{"formula": "lanthanum cobalt oxide (La2CoO4)", "sg": "I4/mmm", "case": "(001) face", "xc": "DFT-r2SCAN", "surface energy [J/m²]": 1.0}
{"formula": "intermetallic Hf3Sn", "sg": "P63/mmc", "case": "(0001) face", "xc": "DFT-PBEsol", "surface energy [J/m²]": 1.6}
{"formula": "epsilon-Cu3Sn", "sg": "Pmmn", "case": "(201) face", "xc": "DFT-r2SCAN", "surface energy [J/m²]": 0.9}
{"formula": "niobium platinum boride (NbPt7B)", "sg": "P4/mcc", "case": "(100) face", "xc": "r2SCAN+rVV10", "remark": "perhaps lowered by a distortion", "surface energy [J/m²]": 2.0}
{"formula": "thallium lanthanum oxide (TlLa3O6)", "sg": "Ia-3", "case": "(111) face", "xc": "DFT-r2SCAN", "surface energy [J/m²]": 0.6}
{"formula": "Zr5Al13Ge2", "sg": "C2/m", "case": "(42-1) surface", "xc": "DFT-r2SCAN", "surface energy [J/m²]": 1.5}
{"formula": "titanium tantalum nitride (TiTa4N3)", "sg": "R-3m", "case": "(01-18) face", "xc": "DFT-r2SCAN", "surface energy [J/m²]": 1.9}
{"formula": "TaNi2Te2", "sg": "Pnma", "case": "(001) surface, no spin", "xc": "r2SCAN+rVV10", "surface energy [J/m²]": 0.2}
{"formula": "yttrium palladium silicide (YPd2Si)", "sg": "Pnma", "case": "(201) face", "xc": "DFT-r2SCAN", "surface energy [J/m²]": 1.4}
{"formula": "Ti3Mo2GeC4", "sg": "P63/mmc", "case": "(0001) face", "xc": "DFT-r2SCAN", "surface energy [J/m²]": 1.8}
{"formula": "titanium tungsten oxide (TiW2O6)", "sg": "P42/mnm", "case": "(111) face", "xc": "DFT-r2SCAN", "surface energy [J/m²]": 1.6}
{"formula": "Lu5Ag2Sb", "sg": "I4/mcm", "case": "(100) surface", "xc": "r2SCAN+rVV10", "surface energy [J/m²]": 1.4}
{"formula": "zirconium tantalum carbide (ZrTaC2)", "sg": "I41/amd", "case": "(100) face", "xc": "DFT-r2SCAN", "surface energy [J/m²]": 1.6}
{"formula": "Cu2SeS", "sg": "P3m1", "case": "(11-20) face", "xc": "DFT-r2SCAN", "surface energy [J/m²]": 0.4}
{"formula": "delta′-niobium(III) nitride", "case": "(20-23) face", "xc": "DFT-r2SCAN", "surface energy [J/m²]": 2.7}
{"formula": "titanium vanadium carbide (TiV2C2)", "sg": "R-3m", "case": "(0001) face", "xc": "DFT-r2SCAN", "surface energy [J/m²]": 2.7}
{"formula": "intermetallic MgZrRh2", "sg": "Fm-3m", "case": "(331) face", "xc": "DFT-PBEsol", "surface energy [J/m²]": 2.1}
{"formula": "intermetallic Ba8Pt3Bi3", "sg": "R3", "case": "(10-11) face", "xc": "r2SCAN+rVV10", "surface energy [J/m²]": 0.6}
{"formula": "mercury titanium sulfide (HgTiS2)", "sg": "R-3m", "case": "(0001) face", "xc": "DFT-r2SCAN", "surface energy [J/m²]": 0.1}
{"formula": "manganese osmium silicide (Mn2Os3Si)", "sg": "Cmcm", "case": "(021) face", "xc": "DFT-r2SCAN", "surface energy [J/m²]": 3.1}
{"formula": "intermetallic ZrNbNi6", "sg": "Pmm2", "case": "(010) face, NM calculation", "xc": "DFT-PBEsol", "surface energy [J/m²]": 2.6}
{"formula": "LuB2C2", "sg": "P4/mbm", "case": "(001) face", "xc": "DFT-r2SCAN", "surface energy [J/m²]": 1.7}
{"formula": "tantalum nickel silicide (Ta3Ni2Si)", "sg": "Fd-3m", "case": "(211) face, NM calculation", "xc": "DFT-r2SCAN", "surface energy [J/m²]": 2.8}
{"formula": "CoNiSi2", "sg": "Pmn21", "case": "(100) surface", "xc": "DFT-r2SCAN", "surface energy [J/m²]": 2.2}